First-principles data

According to transition-state theory on rev-vdW-DF2//r2SCAN+rVV10, HfCl4 adsorbed on a full inhibitor layer of butanethiol (bound by BuSH + NH2* → C4H9S* + NH3; 3.8 per nm²), less one molecule per cell, on monoclinic HfO2(001) after amination to coverages of 3.8 nm⁻² bridging NH2 and 3.8 nm⁻² bridging OH (1.06 nm² cell) (remark: not checked against measurements; the slab has a lower form; with estimated vibrations) has a Arrhenius activation energy of molecular desorption (250 °C) of 1.75 eV, a log10 of the rate constant of molecular desorption in s⁻¹ (150 °C) of -3.0, a log10 of the rate constant of molecular desorption in s⁻¹ (250 °C) of 1.0 and a log10 of the rate constant of molecular desorption in s⁻¹ (350 °C) of 3.7.

According to transition-state theory on r2SCAN+rVV10, the reaction Mo(CO)6 → Mo(CO)5* + CO* at a full inhibitor layer of (dimethylamino)dimethyl(octyl)silane (bound by SiMe2(nOct)(NMe2) → SiC12H28N* + ½ H2; 1.1 per nm²) on bare TiN(100) (1.78 nm² cell, gas at 10 Pa) (remark: not checked against measurements; from a constrained structure, not a true saddle; its electronic state is in doubt; with estimated vibrations) has a log10 of the reverse rate constant in s⁻¹ (250 °C) of 11.6.

At the transition-state theory on optB88-vdW//r2SCAN+rVV10 level, the reaction OH* + Si(nBu)(OH)3 → C4H11O3Si* + H2O (Si(nBu)(OH)3 = butyltrihydroxysilane) on methylated amorphous SiO2 (a model of SiOCH), with 2.8 Si-CH3 and 1.4 OH per nm² (1.45 nm² cell, gas at 10 Pa) (remark: r2SCAN+rVV10 missed its lab check on sticking probabilities; one patch of a glass that a learned potential made; the slab may have a lower form) shows a log10 of the net rate per site in s⁻¹, ignoring competing reactions (150 °C) of -6.4, a log10 of the net rate per site in s⁻¹, ignoring competing reactions (250 °C) of -5.8, a log10 of the net rate per site in s⁻¹, ignoring competing reactions (350 °C) of -5.5 and a log10 of the net rate per site in s⁻¹, ignoring competing reactions (450 °C) of -5.2.

At the transition-state theory on r2SCAN+rVV10 level, the reaction Ru(tmm)(CO)3 → Ru(tmm)(CO)3* (between the inhibitors; Ru(tmm)(CO)3 = tricarbonyl(trimethylenemethane)ruthenium) at a full inhibitor layer of acetone (bound by acetone → C3H5O* + ½ H2; 4.4 per nm²), less one molecule per cell, on bare (0001) face of ruthenium (1.57 nm² cell, gas at 10 Pa) (remark: not checked against measurements; a lower path may exist; from a constrained structure, not a true saddle; the inhibitors move aside, over an unknown barrier; the top may be a constrained point on the way into the layer; with estimated vibrations) shows a log10 of the net rate per site in s⁻¹, ignoring competing reactions (150 °C) of -0.4, a log10 of the net rate per site in s⁻¹, ignoring competing reactions (250 °C) of -0.5 and a log10 of the net rate per site in s⁻¹, ignoring competing reactions (350 °C) of -0.5.